When thermal ALD of Ir on Ir(111) from IrF6, then SiH4 (doses: 10 Pa for 2 s then 100 Pa for 10 s, with 5 s purges) is calculated with a mean-field microkinetic model on rev-vdW-DF2 (worse than guessing on published processes) (remark: this model missed its lab check; some by-products' volatility is assumed; no growth of Ir; that may be false, as this functional puts deposition too far uphill), the net GPC (Ir, 200 °C) is 0.0082 atoms/nm² and the net GPC (Ir, 300 °C) is 0.090 atoms/nm². We ran a mean-field microkinetic model on optB88-vdW//rev-vdW-DF2 (worse than guessing on published processes) on thermal ALD of IrSi on Si-terminated IrSi(011) (axes b < a < c) from Ir(EtCp)(cod), then Si3H8 (doses: 10 Pa for 2 s then 100 Pa for 10 s, with 5 s purges, cod: 1,5-cyclooctadiene) (remark: this model missed its lab check; growth from the precursor alone may be false; the model has no sink for the precursor's carbon, so any that stays limits growth; no growth of IrSi, with solid C favoured; that may be false, as this functional puts deposition too far uphill) and found that its net GPC (Ir, 200 °C) is 0.00 atoms/nm², its net GPC (Si, 200 °C) is 0.00 atoms/nm², its net GPC (Ir, 300 °C) is 0.00 atoms/nm², its net GPC (Si, 300 °C) is 0.00 atoms/nm², its net GPC (Ir, 400 °C) is 0.00 atoms/nm² and its net GPC (Si, 400 °C) is 0.00 atoms/nm².